r2SCAN meta-GGA predicts that a Ga atom (bonded to 4 O; 3.56 Å from the defect) at interstitial H (charge -1; as a hydroxyl; nearest metals Ga at 2.5 Å, Ga at 2.6 Å, Ga at 2.9 Å, Ga at 3.0 Å and Zn at 3.2 Å) in amorphous In-Ga-Zn oxide (In:Ga:Zn = 1:2:1) (remark: such values missed their lab check; a learned potential made the glass; metals trap two of the electrons, and in HSE06 such forms are almost never as stable as charge +1) has a quadrupole interaction constant C_Q of the ⁷¹Ga nucleus of 14.3 MHz and an asymmetry η_Q of the quadrupole coupling tensor of 0.56.
r2SCAN meta-GGA gives a Ga atom (bonded to 5 O; 3.39 Å from the defect) at interstitial H (charge -1; as H on metal; nearest metals Ga at 1.7 Å, In at 2.0 Å, In at 2.4 Å, In at 3.2 Å and Ga at 3.4 Å) in a-InGaZnO4 at a low density of 4.75 g/cm³ (remark: such values missed their lab check; a learned potential made the glass; usually not the lowest form at this charge) a quadrupole interaction constant C_Q of the ⁷¹Ga nucleus of 13.2 MHz and an asymmetry η_Q of the quadrupole coupling tensor of 0.83.
LAK on r2SCAN geometries predicts that a Ga atom (bonded to 5 O; 3.50 Å from the defect) at an O vacancy (charge +2; the missing O was bonded to 2 Ga and 1 Zn; nearest metals Zn at 1.6 Å, Ga at 2.4 Å, Ga at 2.7 Å, Zn at 3.5 Å and Ga at 3.5 Å) in amorphous In-Ga-Zn oxide (In:Ga:Zn = 2:3:1) (remark: such values missed their lab check; a learned potential made the glass) has a quadrupole interaction constant C_Q of the ⁷¹Ga nucleus of -20.9 MHz.
r2SCAN meta-GGA predicts that a Ga atom (bonded to 4 O; 3.66 Å from the defect) at an O vacancy holding two H (charge +2; as one H on metal and a hydroxyl; the missing O was bonded to 1 In and 3 Zn; nearest metals Zn at 1.7 Å, Zn at 2.2 Å, Zn at 2.2 Å, In at 2.5 Å and Zn at 3.0 Å) in amorphous In-Ga-Zn oxide (In:Ga:Zn = 2:1:3) (remark: such values missed their lab check; a learned potential made the glass; the sign means little, as η is near 1) has a quadrupole interaction constant C_Q of the ⁷¹Ga nucleus of -8.0 MHz and an asymmetry η_Q of the quadrupole coupling tensor of 0.90.
r2SCAN meta-GGA predicts that a Ga atom (neighbours O at 1.84, 1.84 and 1.84 Å; H at 1.64 Å; nearest metal Zn at 2.97 Å; 1.64 Å from the defect) at an O vacancy holding two H (charge 0; as two H on metals; the missing O was bonded to 2 In, 1 Ga and 1 Zn; nearest metals In at 1.6 Å, Ga at 1.8 Å, Zn at 2.7 Å, In at 3.3 Å and Ga at 3.8 Å) in amorphous oxide with a metal composition of In:Ga:Zn = 1:3:2 (remark: such values missed their lab check; a learned potential made the glass; the structure isn't a minimum in HSE06; includes a lasting rearrangement of the glass) has a quadrupole interaction constant C_Q of the ⁷¹Ga nucleus of 12.6 MHz and an asymmetry η_Q of the quadrupole coupling tensor of 0.31.
r2SCAN meta-GGA gives a Ga atom (neighbours O at 1.88, 1.93, 1.93 and 2.14 Å; H at 1.55 Å; nearest metal Ga at 2.88 Å; 1.55 Å from the defect) at an O vacancy holding one H (charge -1; as H on metal; the missing O was bonded to 3 Ga; nearest metals Ga at 1.6 Å, Ga at 1.8 Å, Ga at 2.1 Å, Ga at 3.4 Å and Ga at 3.4 Å) in amorphous Ga-Zn oxide (Ga:Zn = 5:1) (remark: such values missed their lab check; a learned potential made the glass; metals trap two of the electrons, and in HSE06 such forms are almost never as stable as charge +1) a quadrupole interaction constant C_Q of the ⁷¹Ga nucleus of -13.6 MHz and an asymmetry η_Q of the quadrupole coupling tensor of 0.70.
HSE06 on r2SCAN geometries gives a Ga atom (bonded to 6 O; 3.85 Å from the defect) at an O vacancy (charge 0; the missing O was bonded to 4 Ga; nearest metals Ga at 1.4 Å, Ga at 2.0 Å, Ga at 2.1 Å, Ga at 2.2 Å and Ga at 3.4 Å) in a-Ga2O3 (remark: such values missed their lab check; a learned potential made the glass) a quadrupole interaction constant C_Q of the ⁷¹Ga nucleus of -11.1 MHz.
r2SCAN meta-GGA predicts that a Ga atom (bonded to 5 O; to 6 O without the defect; 3.37 Å from the defect) at an O vacancy holding one H (charge -1; as H on metal; the missing O was bonded to 3 In and 1 Ga; nearest metals In at 2.0 Å, Ga at 2.1 Å, In at 2.2 Å, In at 2.4 Å and Ga at 3.2 Å) in amorphous In-Ga oxide (In:Ga = 1:1) (remark: such values missed their lab check; a learned potential made the glass; it may ionize in a larger cell; metals trap two of the electrons, and in HSE06 such forms are almost never as stable as charge +1) has a quadrupole interaction constant C_Q of the ⁷¹Ga nucleus of 16.8 MHz and an asymmetry η_Q of the quadrupole coupling tensor of 0.80.
HSE06 on r2SCAN geometries gives a Ga atom (bonded to 4 O at 1.82 to 1.95 Å) in amorphous oxide with a metal composition of In:Ga:Zn = 1:1:2 (defect-free, melt-quenched sample 1) (remark: such values missed their lab check; a learned potential made the glass) a quadrupole interaction constant C_Q of the ⁷¹Ga nucleus of -21.8 MHz.
LAK on r2SCAN geometries predicts that a Ga atom (bonded to 4 O; 3.19 Å from the defect) at an O vacancy holding one H (charge +1; as H on metal; the missing O was bonded to 2 Ga and 1 Zn; nearest metals Ga at 1.8 Å, Zn at 2.0 Å, Ga at 2.5 Å, Zn at 3.1 Å and Ga at 3.3 Å) in amorphous Ga-Zn-O with Ga:Zn = 2:1 (remark: such values missed their lab check; a learned potential made the glass) has a quadrupole interaction constant C_Q of the ⁷¹Ga nucleus of -15.2 MHz.
LAK on r2SCAN geometries gives a Ga atom (bonded to 4 O; 3.70 Å from the defect) at interstitial H (charge +1; as a hydroxyl; nearest metals Ga at 2.4 Å, In at 2.5 Å, Zn at 2.6 Å, In at 2.6 Å and Zn at 3.0 Å) in amorphous oxide with a metal composition of In:Ga:Zn = 2:1:1 (remark: such values missed their lab check; a learned potential made the glass) a quadrupole interaction constant C_Q of the ⁷¹Ga nucleus of 17.4 MHz.
r2SCAN meta-GGA gives a Ga atom (bonded to 4 O; to 5 O without the defect; 2.27 Å from the defect) at an O vacancy (charge 0; the missing O was bonded to 1 In and 3 Ga; nearest metals In at 1.8 Å, Ga at 1.9 Å, Ga at 2.3 Å, Ga at 2.3 Å and Ga at 3.2 Å) in amorphous In-Ga oxide (In:Ga = 1:2) (remark: such values missed their lab check; a learned potential made the glass) a quadrupole interaction constant C_Q of the ⁷¹Ga nucleus of -17.8 MHz and an asymmetry η_Q of the quadrupole coupling tensor of 0.24.
HSE06 on r2SCAN geometries predicts that a Ga atom (bonded to 4 O; 3.40 Å from the defect) at an O vacancy holding one H (charge -1; as H on metal; the missing O was bonded to 1 Ga and 3 Zn; nearest metals Ga at 1.5 Å, Zn at 1.7 Å, Zn at 1.8 Å, Zn at 2.0 Å and Ga at 3.3 Å) in amorphous Ga-Zn-O with Ga:Zn = 1:1 (remark: such values missed their lab check; a learned potential made the glass; metals trap two of the electrons, and in HSE06 such forms are almost never as stable as charge +1) has a quadrupole interaction constant C_Q of the ⁷¹Ga nucleus of -19.3 MHz.
HSE06 on r2SCAN geometries gives a Ga atom (neighbours O at 1.82, 1.83 and 1.83 Å; H at 1.54 Å; nearest metal Ga at 2.87 Å; 1.54 Å from the defect) at an O vacancy holding two H (charge 0; as two H on metals; the missing O was bonded to 1 In and 2 Ga; nearest metals Ga at 1.9 Å, Ga at 2.0 Å, In at 2.3 Å, In at 3.2 Å and Ga at 3.2 Å) in amorphous In-Ga oxide (In:Ga = 3:1) (remark: such values missed their lab check; a learned potential made the glass) a quadrupole interaction constant C_Q of the ⁷¹Ga nucleus of -12.5 MHz and an asymmetry η_Q of the quadrupole coupling tensor of 0.21.
HSE06 on r2SCAN geometries gives a Ga atom (bonded to 4 O; to 5 O without the defect; 2.31 Å from the defect) at an O vacancy (charge +2; the missing O was bonded to 2 In, 1 Ga and 1 Zn; nearest metals Ga at 2.3 Å, In at 2.3 Å, In at 2.5 Å, Zn at 2.7 Å and In at 3.6 Å) in amorphous oxide with a metal composition of In:Ga:Zn = 4:1:1 (remark: such values missed their lab check; a learned potential made the glass; includes a lasting rearrangement of the glass) a quadrupole interaction constant C_Q of the ⁷¹Ga nucleus of -8.5 MHz.
LAK on r2SCAN geometries predicts that a Ga atom (bonded to 5 O; 3.69 Å from the defect) at an O vacancy (charge 0; the missing O was bonded to 3 Ga; nearest metals Ga at 1.5 Å, Ga at 1.8 Å, Ga at 2.1 Å, Ga at 3.2 Å and Ga at 3.5 Å) in amorphous In-Ga-O with In:Ga = 1:5 (remark: such values missed their lab check; a learned potential made the glass) has a quadrupole interaction constant C_Q of the ⁷¹Ga nucleus of -14.9 MHz.